DFT results

Task: estimate the ωB97M-V//ωB97X-D3(BJ) result for the gas-phase reaction MoOF4 + SiH(OSiH3)3 → MoO(Si(OSiH3)3)F3 + HF (second reactant: a molecular model of a hydride; surface modeled: silica) (remark: another of the model's groups binds in the highest saddle, which may lie too low).
Answer: Eckart tunneling factor at the highest transition state (100 °C) 2.1, Eckart tunneling factor at the highest transition state (200 °C) 1.6, Eckart tunneling factor at the highest transition state (300 °C) 1.3 and Eckart tunneling factor at the highest transition state (400 °C) 1.2

Task: estimate the RPBE//rev-vdW-DF2 result for dissociation of adsorbed BHOC(CH3)(CHC(CH3)(O)) into adsorbed BOC(CH3)(CHC(CH3)(O)) and an adsorbed H atom on the (211) surface of Ir (remark: not checked against measurements).
Answer: reaction energy (each species adsorbed separately) -1.03 eV

Task: estimate the DFT-PBEsol result for the Ru–vacancy pair moving on the Ta sublattice in body-centered cubic tantalum (path: the lowest for long-range travel).
Answer: migration barrier 1.86 eV

Q: What does PBEsol ΔSCF on r2SCAN+rVV10 geometries give for an O atom (in Cl3H3HfO4Ta; bonded to Ta and Hf; accepting an H bond from O) of the adsorbed product of the step Ta-O-H* + HfCl4 → Ta-O-HfCl3* + HCl (earlier: TaCl5 binds at O-H and loses Cl as HCl, then H2O replaces the grafted group's Cl with OH, releasing HCl (four times)) on α-cristobalite SiO2(101) surface with 4.9 single silanol groups per nm² (coverage 0.61 × 10¹⁴ cm⁻²) (remark: its lab check passed, but had no case like this; the product may have lower forms)?
A: The core-level O 1s binding energy (from the vacuum level of the adsorbate-free surface, calibrated to one measured line) is 536.51 eV and the core-level O 1s binding-energy shift (relative to the substrate's own line) is -1.43 eV.

Task: estimate the HSE06 on r2SCAN geometries result for an O atom (bonded to 1 In and 2 Ga; 3.34 Å from the defect) at an O vacancy holding one H (charge +1; as H on metal; the missing O was bonded to 1 In, 1 Ga and 1 Zn; nearest metals Ga at 1.8 Å, In at 2.3 Å, Zn at 2.6 Å, Ga at 3.3 Å and Zn at 3.5 Å) in amorphous In-Ga-Zn oxide (In:Ga:Zn = 2:1:1) (remark: such values missed their lab check; a learned potential made the glass).
Answer: quadrupole coupling C_Q of ¹⁷O 5.29 MHz

Q: What does DFT-r2SCAN give for an O atom (neighbours Ga at 1.87 Å (which has 4 O), Zn at 1.96 Å (4 O), Zn at 1.99 Å (4 O), Zn at 2.12 Å (4 O); 3.94 Å from the defect) at an O vacancy (charge +2; the missing O was bonded to 2 In and 2 Zn; nearest metals In at 2.0 Å, Zn at 2.4 Å, In at 2.5 Å, Zn at 3.2 Å and Zn at 3.3 Å) in a-In–Ga–Zn–O with cation ratio In:Ga:Zn = 1:1:2 (remark: such values missed their lab check; a learned potential made the glass; includes a lasting rearrangement of the glass)?
A: The quadrupole coupling C_Q of ¹⁷O is -2.83 MHz and the field-gradient asymmetry η is 0.61.

Q: What does detailed balance with unit sticking on r2SCAN+rVV10//rev-vdW-DF2 give for BH2N(C(CH3)(NCH3))(CH3) adsorbed at the (10-15) facet of Ru (remark: the same calculation in rev-vdW-DF2 missed its lab check on binding energies)?
A: The log10 of the desorption rate constant in s⁻¹ (200 °C) is -23.9, the log10 of the desorption rate constant in s⁻¹ (300 °C) is -16.2 and the log10 of the desorption rate constant in s⁻¹ (400 °C) is -10.8.

Q: What does r2SCAN-D4//ωB97X-D3(BJ) give for gaseous FeO(OH)2⁺ (quartet, cation of: dihydroxooxoiron) (remark: a ground state's spin is unsure)?
A: The electronic energy of the sextet relative to the quartet is 0.48 eV.

Q: What does r2SCAN+rVV10//rev-vdW-DF2 give for SiH2F2* → SiHF2* + H* on the Si-terminated (10-11) surface of hexagonal MoSi2 (remark: the same calculation in rev-vdW-DF2 missed its lab check; the saddle is mainly another motion than the bond's breaking)?
A: The activation barrier from the adsorbed reactant is 0.28 eV and the energy of the transition state relative to the gas-phase reactant is 0.02 eV.

Task: estimate the r2SCAN-D4/SMD//B3LYP-D4 with no outer waters result for the aqueous half-reaction [Fe(OH)3(H2O)3] + H⁺ + e⁻ ⇌ [Fe(OH)2(H2O)3] + H2O (remark: the same calculation in ωB97M-V/SMD missed its lab check; the method's mean absolute error on like measurements is 0.26 V).
Answer: standard reduction potential vs SHE 0.06 V

Q: What does transition-state theory on rev-vdW-DF2//r2SCAN+rVV10 give for the reaction Hf(NMe2)4 → C8H23HfN4* + H* (by C-H scission; Hf(NMe2)4 = tetrakis(dimethylamido)hafnium) at a full inhibitor layer of butanethiol (bound by BuSH → C4H9S* + ½ H2; 5.6 per nm²) on bare Cu(110) (1.08 nm² cell, gas at 10 Pa) (remark: not checked against measurements; a surface atom is drawn up, over an unknown barrier; from a constrained structure, not a true saddle; the inhibitors move aside, over an unknown barrier; with estimated vibrations)?
A: The log10 of the rate constant of the reaction from the adsorbed state in s⁻¹ (250 °C) is -24.8.

Q: What does r2SCAN+rVV10 give for zinc blende Al0.75Sc0.25N with Y on 2.08% of the cation sites (stress-free, one quasi-random Al35Sc12YN48 cell) (remark: not checked against measurements)?
A: The energy relative to the wurtzite phase is 108.0 meV per formula unit.

Q: What does r2SCAN+rVV10 give for NiAl(110) slab, initially bare, with I surface coverage of 8.7 atoms per square nanometre (0.92 nm² supercell) (remark: a rebuilt layer, which a real surface needn't reach; this method missed its lab check on level shifts)?
A: The work function is 5.09 eV and the change in work function from the unmodified surface is 0.22 eV.

Q: What does HISS give for the N dopant at the O site of amorphous In-Zn-O with cation ratio In:Zn = 1:3 (site-averaged, E_F at the CBM, relative to ½N2 and ½O2) (remark: a learned potential made the glass; not checked against measurements, and a related check on crystals missed)?
A: The formation energy (charge +1) is 5.89 eV and the formation energy (charge -1) is 3.80 eV.

Task: estimate the BEEF-vdW on rescaled rev-vdW-DF2 geometries result for atomic oxygen occupying a subsurface interstice of aluminum/cobalt-terminated CoAl(110) (1.5 O/nm², most stable site at a depth of 2.15–4.3 Å) (remark: the same calculation in rev-vdW-DF2 missed its lab check on pure metals).
Answer: absorption energy (O taken from gaseous H2O minus H2, negative if exothermic) 2.27 eV and energy relative to O on the surface 3.01 eV

Q: What does scalar-relativistic r2SCAN give for a pair of neutral Ir and Pb atoms in vacuum (spin treatment: unrestricted, state: lowest found)?
A: The expectation value of S² (0.45 Å apart) is 1.75, the expectation value of S² (0.5 Å apart) is 0.75, the expectation value of S² (0.6 Å apart) is 0.76, the expectation value of S² (0.7 Å apart) is 0.76, the expectation value of S² (0.8 Å apart) is 0.76 and the expectation value of S² (0.9 Å apart) is 0.76.

Task: estimate the ωB97M-V/SMD//B3LYP-D4 result for the aqueous cleavage of the Ge-Si bond of Ge(OSiH3)3-SiH3 (a cluster model of SiGe under its native oxide) by OH⁻ (3 further explicit waters, etchant at 1 mol/L, associative path) (remark: this method missed its lab check; in ωB97M-V/SMD it lies below a neighboring minimum, so is no barrier from that side).
Answer: Gibbs energy of the first transition state relative to the separated reactants (Ge-O forms and H transfer, 25 °C) 33.5 kJ/mol

Q: What does r2SCAN (VASP) give for Li on Al's site at the coherent twin boundary on (111) in Al (Fm-3m)?
A: The Bader charge of Li (on the site nearest the fault plane) is 0.8 e, the shortest Li-Al distance (on the site nearest the fault plane) is 2.814 Å, the displacement of Li off its site (on the site nearest the fault plane) is 0.00 Å, the Bader charge of Li (far from the fault) is 0.8 e, the shortest Li-Al distance (far from the fault) is 2.808 Å and the displacement of Li off its site (far from the fault) is 0.00 Å.

Q: What does transition-state theory on PBE0-D3(BJ) on r2SCAN+rVV10 geometries give for one N2 molecule in non-crystalline HfO2 (remark: not checked against measurements; a learned potential made the glass; for the intact gas, which may also react with the glass; uncertain by an order of magnitude or more; a real film may be far more permeable; in some cells the gas reacts beyond the saddle, or a lower path may be missing, or the gas is partly an ion, which semilocal DFT favours, or the gas only turns or shifts at the saddle)?
A: The log10 of the permeability in mol/(m s Pa) (dilute gas, 25 °C, median over 5 cells) is -101.4, the log10 of the permeability in mol/(m s Pa) (dilute gas, 200 °C, median over 5 cells) is -69.6 and the log10 of the permeability in mol/(m s Pa) (dilute gas, 400 °C, median over 5 cells) is -53.4.

Q: What does DFT-PBEsol give for Pt at an interstitial site in cobalt disilicide (CoSi2) (Fm-3m, No. 225) (remark: not checked against measurements)?
A: The formation energy relative to that of Pt's most stable site (extreme Co-rich limit, where a native defect costs no energy) is 1.19 eV, the formation energy relative to that of Pt's most stable site (extreme Si-rich limit, where a native defect costs no energy) is 2.04 eV and the formation energy relative to that of Pt's most stable site (chemical potentials midway between their two extremes) is 1.62 eV.

Task: estimate the scalar-relativistic r2SCAN result for an isolated pair of neutral Cu and I atoms (lowest electronic state found).
Answer: highest occupied orbital energy (0.7 Å apart) -1.79 eV, highest occupied orbital energy (0.8 Å apart) -3.61 eV, highest occupied orbital energy (0.9 Å apart) -5.68 eV, highest occupied orbital energy (1 Å apart) -5.99 eV, highest occupied orbital energy (1.1 Å apart) -6.38 eV and highest occupied orbital energy (1.2 Å apart) -6.83 eV

Task: estimate the DFT-r2SCAN result for a Ga atom (neighbours O at 1.82, 1.83 and 1.83 Å; H at 1.66 Å; nearest metal Ga at 2.84 Å; 1.66 Å from the defect) at an O vacancy holding one H (charge 0; as H on metal; the missing O was bonded to 1 Ga and 2 Zn; nearest metals Zn at 1.9 Å, Ga at 1.9 Å, Zn at 2.2 Å, Ga at 2.8 Å and Zn at 2.9 Å) in amorphous InGaZnO4 (a-InGaZnO4) (remark: not checked against measurements; a learned potential made the glass; the structure isn't a minimum in HSE06; this method's Ga and In couplings were 30 to 70% too small in two measured radicals; the isotropic part lacks core polarization; this form is never the stable one in HSE06).
Answer: isotropic ⁶⁹Ga hyperfine coupling 205 MHz, principal ⁶⁹Ga hyperfine value (smallest in size) 193 MHz, principal ⁶⁹Ga hyperfine value (middle in size) 193 MHz and principal ⁶⁹Ga hyperfine value (largest in size) 231 MHz

Q: What does B3LYP-D4/C-PCM with no outer waters give for [Ni(H3SiO4)(H2O)5]+ in water (octahedral, triplet, ligand bound by 1 O, protonated at O ×3; ligand, in any protonation state: silicate)?
A: The highest harmonic wavenumber is 3825 cm-1.

Task: estimate the RPBE//r2SCAN+rVV10 result for the reaction Ga* + 3 F* + 2 HBr(g) → Ga vacancy + GaFBr2(g) + 2 HF(g) at a top Ga atom (originally bonded to 3 F and 2 O) on fluorine-passivated β-Ga2O3(010) with 11.6 fluorine atoms per nm² (1.37 nm² supercell) (remark: r2SCAN+rVV10 missed its lab check on which materials etch; the surface is metastable, as it has a lower form).
Answer: overall reaction energy per atom removed 1.16 eV

Task: estimate the r2SCAN ΔSCF result for Sn incorporated on the Hf sublattice in hafnium silicate (HfSiO4) (I41/amd, No. 141) (charge 0, atom: Si with 4 O at 1.62 to 1.63 Å, 3.6 Å from the defect) (remark: such values missed their lab check; the frozen core may make Si's shifts 10 to 20% too large).
Answer: core-level Si 2p binding-energy shift (relative to the perfect crystal) 0.07 eV, initial-state part of the Si 2p shift (relative to the perfect crystal) 0.08 eV and final-state (screening) part of the Si 2p shift (relative to the perfect crystal) -0.01 eV

Task: estimate the DFT-r2SCAN result for layered hexagonal (held flat) GaN with B on 8.33% of the cation sites (clamped to the wurtzite phase's (0001) plane at 0% biaxial strain, one quasi-random Ga44B4N48 cell) (remark: the same calculation in HSE06 missed its lab check).
Answer: calculated band gap (counting any defect levels) 2.62 eV

Q: What does rev-vdW-DF2 give for H adatom overlayer on Si-terminated WSi2(112) (tetragonal phase) (supercell area of 1.24 nm²) (remark: not checked against measurements; the surface itself rearranges; may be far too high, as forms that rebuild the surface were set aside)?
A: The mean formation energy per adsorbate (23.3 per nm², against H2(g)) is -0.04 eV.

Q: What does DFT (LDA) give for wz-AlN:Mg,Ta with 16.7% Mg and 8.33% Ta as percentages of all cation sites ((0001) film, -2% biaxial strain, one Al36Mg8Ta4N48 SQS, single-domain) (remark: not checked against measurements)?
A: The elastic constant C11 is 358 GPa, the elastic constant C12 is 161 GPa, the elastic constant C13 is 121 GPa, the elastic constant C33 is 329 GPa and the elastic constant C44 is 88 GPa.

Task: estimate the RPBE//rev-vdW-DF2 result for adsorbed CH3CH2CH2CH3 on Si-terminated Mo3Si(110) (remark: the same calculation in rev-vdW-DF2 missed its lab check).
Answer: adsorption energy (negative if bound) 0.25 eV and formation energy (against CH4(g) and H2(g)) 2.63 eV

Q: What does LAK on r2SCAN geometries give for an In atom (neighbours O at 2.08, 2.09, 2.16, 2.18 and 2.25 Å; nearest metal Ga at 3.18 Å; 4.52 Å from the defect) at an O vacancy (charge +1; the missing O was bonded to 1 In, 2 Ga and 1 Zn; nearest metals Ga at 1.8 Å, In at 1.9 Å, Ga at 2.5 Å, Zn at 2.6 Å and Ga at 3.8 Å) in amorphous In-Ga-Zn oxide (In:Ga:Zn = 1:2:1) (remark: not checked against measurements; a learned potential made the glass; the isotropic part lacks core polarization; this form is never the stable one in HSE06)?
A: The isotropic ¹¹⁵In hyperfine coupling is 77.0 MHz, the principal ¹¹⁵In hyperfine value (smallest in size) is 75.0 MHz, the principal ¹¹⁵In hyperfine value (middle in size) is 75.0 MHz and the principal ¹¹⁵In hyperfine value (largest in size) is 80.0 MHz.

Q: What does optB88-vdW//r2SCAN+rVV10 give for the reaction MoO2Cl2 → MoO2Cl* + Cl* at a full inhibitor layer of trimethoxy(phenyl)silane (bound by SiPh(OMe)3 → SiC8H11O2* + CH3O*; 1.1 per nm²), less one molecule per cell, on bare TiN(100) (1.78 nm² cell) (remark: not checked against measurements)?
A: The transition-state energy (relative to the separated reactants) is -4.02 eV, the activation barrier (from the adsorbed state) is 0.62 eV, the shift of the transition-state energy by the inhibitor (inhibited less uninhibited surface, each at its best site) is -0.53 eV and the reaction energy (from the separated reactants to the adsorbed products) is -4.36 eV.

Q: What does optB88-vdW//rev-vdW-DF2 give for the elementary step SiHF* + * → SiF* + H* on Mo(111) (remark: the same calculation in rev-vdW-DF2 missed its lab check)?
A: The activation barrier from the adsorbed reactant is 0.16 eV.